First-principles data

## substrate-free ZrO2 film with a thickness of 6 cation layers, cut parallel to the (100) plane of the polar Pca21 crystal, polar axis [001], bare (1×2) slab, 2 Ga on Zr sites and 1 oxygen vacancy per 51 Å², dopants in the topmost cation layer
one-shot HSE06 on r2SCAN+rVV10 orbitals and geometries results
remark: not checked against measurements; the doped film is only metastable
energy of solution per Ga ion, β-Ga2O3 taken up, monoclinic ZrO2 given off: -0.146 eV per Ga